DFT-r2SCAN gives TmP5 in P21/m (at 600 K) a cubic forces at classical thermal displacements percent of harmonic of 23, a four phonon percent of heat carrying phonons scattering of 6 and a tunnelling percent of conductivity of 4.

DFT-r2SCAN gives BaPdF5 in C2/c (remark: without LO-TO splitting) a top optical phonon of 576 cm⁻¹.